Simulation summary

compound; space group; system; method; remark; result
SiC (silicon carbide); #186; extrinsic stacking fault on (0001); HSE06 on r²SCAN geometries; not checked against measurements; fault energy per unit area -39.0 mJ/m²
otherwise clean Si(001)-2×1, strained by +1.5% in its plane; -; "reaction SiH3* → SiH2* + H* (decomposition of an adsorbed fragment; the group's H moves to a surface Si atom that is three or more bonds from its site, and its Si atom bonds to a surface Si atom that is two bonds from its site) at the two atoms of one dimer (Si-SiH3 and Si-H), 2.44 nm² cell"; HSE06-D3(BJ)//r²SCAN+rVV10; "r2SCAN+rVV10 missed its lab check on barriers; a bare dimer is flat rather than buckled in some state; a lower path may exist; a spin crossing wasn't calculated; on this stretched face a flat dimer may be lower"; "activation barrier 1.00 eV; E_a,rev 1.59 eV"
a-Al3O3N; -; one H2 molecule, lowest-energy site in one cell, centered 2.27 Å from the nearest atom of the pristine glass, shortest contact H–O 2.07 Å; rev-vdW-DF2 on r²SCAN+rVV10 geometries; "not checked against measurements; a learned potential made the glass; for the intact gas, which may also react with the glass"; E_sol (vs. free gas, < 0 if bound) 0.44 eV
methylated amorphous SiO2 with 2.8 Si-CH3/nm² and 1.4 OH/nm² (model of SiOCH); -; "reaction EtOH → OEt* + H* (by O-H scission, opening one of the surface's Si-O bonds; EtOH = ethanol), slab cell with a surface area of 1.45 nm²"; r²SCAN+rVV10; "not checked against measurements; one patch of a glass that a learned potential made; the slab may have a lower form"; energy of the adsorbed products relative to the separated reactants -0.85 eV
amorphous oxide with a metal composition of In:Ga:Zn = 5:1:6; -; "Zn atom (bonded to 4 O; 3.78 Å from the defect) at an O vacancy holding one H (charge +1; as H on metal; the missing O was bonded to 2 In and 2 Zn; nearest metals Zn at 2.0 Å, In at 2.3 Å, Zn at 2.4 Å, In at 2.5 Å and Zn at 2.9 Å)"; LAK on r²SCAN geometries; "such values missed their lab check; a learned potential made the glass"; electric quadrupole interaction constant C_Q(⁶⁷Zn) -10.4 MHz
P21/c monoclinic phase of Hf0.5Zr0.5O2 with La dopants at 6.25% of cation sites and charge-neutralizing O vacancies at 1.56% of sites; -; +3% biaxial strain relative to the polar phase's (111) plane, lowest-energy orientation for this phase, one Hf15Zr15La2O63 SQS cell; HSE06 on r²SCAN+rVV10 geometries; not checked against measurements; "highest occupied state relative to that of the polar Pca2_1 film (anion alignment) -0.07 eV; conduction band edge relative to that of the polar Pca21 film, with levels aligned at the anions -0.04 eV"
RhSn2; Cmce; r2SCAN structure, axes b < c < a; r²SCAN + Boltzmann transport with a constant mean free path; "this method missed its lab check; so anisotropic that a polycrystal's value can lie far from the mean"; "apparent carrier concentration from the magnitude of the mean Hall coefficient at 295 K 0.949 ×10²² cm⁻³; Hall mobility per nm of mean free path at 295 K 2.98 cm²/(V s)"
near-interfacial H_i defect in an a-Al2O3/a-InGaZn4O7 stack; -; on the a-InGaZn4O7 side, 1.2 Å from interface 1, bonds: 1 O at charge +1, 1 In at charge -1, Fermi level at the valence band maximum of a-InGaZn4O7, chemical potential from H2 molecules; HSE06 hybrid DFT; "one site in one model; its depth differs with its charge; not checked against measurements"; ΔE_f, charge state +1 -2.66 eV
bare a-InGaZnO4; -; O atom (bonded to Ru, and to Ga of the surface) of intact adsorbed RuO4, adsorbed at an areal density of 0.86/nm²; r²SCAN+rVV10; one small patch, and a learned potential made the glass; "O–Ru bond length 1.75 Å; distance from adsorbate O to the bonded surface Ga atom 2.24 Å; height z (z = 0 at the top heavy atom of the adsorbate-free surface) 0.0 Å"
perovskite CaTiO3 with 1 Ti replaced by Zr in a supercell of 8 formula units; -; stress-free, space group P1, pseudocubic axes a ≤ b ≤ c; PBEsol on r²SCAN+rVV10 geometries; not checked against measurements; "mean Born dynamical charge of zirconium in the a direction 6.37 e; mean Born charge of zirconium in the b direction 6.37 e; average Born effective charge of Zr along the c axis 6.50 e; mean Born dynamical charge of oxygen in the a direction -3.02 e; mean Born charge of oxygen in the b direction -3.02 e; average Born effective charge of O along the c axis -2.99 e"
ferroelectric orthorhombic hafnium oxide; -; Ta dopant on a Hf site (Ta_Hf), lowest-energy structure taken separately for each charge; r2SCAN meta-GGA; not checked against measurements; "acceptor level (0/-1) above E_v 4.31 eV; ∂(ε(0/-1) − E_VBM)/∂P 20 meV/GPa; pressure dependence of the (0/-1) level depth below E_C, d(E_C − E_T)/dP -9 meV/GPa"
amorphous oxide with a metal composition of In:Ga:Zn = 1:3:6; -; "Zn atom (bonded to 4 O; 3.08 Å from the defect) at interstitial H (charge +1; as a hydroxyl; nearest metals Zn at 2.5 Å, Zn at 2.5 Å, In at 2.7 Å, Ga at 2.9 Å and Zn at 3.0 Å)"; r2SCAN meta-GGA; "not checked against measurements; a learned potential made the glass; the structure isn't a minimum in HSE06; without the cell's charged background, about 0.2 eV higher per unit of positive charge; with the core hole its sign may differ"; "initial-state contribution to the Zn 1s binding energy shift from the average over Zn atoms in the defect-free film 0.42 eV; defect-induced initial-state shift in the Zn 1s binding energy of the same atom 0.06 eV"